Computed values

With r2SCAN+rVV10 with HSE06 band edges, we obtain for a S vacancy defect (VS) in CdInAsS (space group R3m) (defect formation energy minimized over growth conditions) a ΔE_f(q = +2) with the Fermi energy at the VBM of 0.80 eV, a ΔE_f(q = +1) with the Fermi energy at the VBM of 1.35 eV, a ΔE_f(q = 0) with the Fermi energy at the VBM of 1.30 eV, a ΔE_f(q = -1) with the Fermi energy at the VBM of 2.61 eV and a ΔE_f(q = -2) with the Fermi energy at the VBM of 3.92 eV. Calculations on a vacancy–Ti defect pair (VZr–TiZr) in monoclinic ZrO₂ (space group P2₁/c) with HSE06 (remark: the host may rearrange around Ti_Zr–v_Zr(0); the host may rearrange around Ti_Zr–v_Zr(-2); Ti_Zr–v_Zr can rearrange into a lower defect) yield a transition level ε(0/-2) measured from the VBM of 1.92 eV and a transition level ε(0/-2) measured down from the CBM of 3.29 eV. With r2SCAN+rVV10, we obtain for a single barium impurity atom in Bi-II (remark: it replaces Bi) an impurity solution energy relative to its pure element of -1.87 eV and a solute misfit volume of 19.0 Å³ per solute atom. Calculations on the (101) face of ErMn₂Si₂ (space group I4/mmm) (outermost layer half a plane of Er, subsurface Mn) with r2SCAN yield a workfunction of 3.39 eV.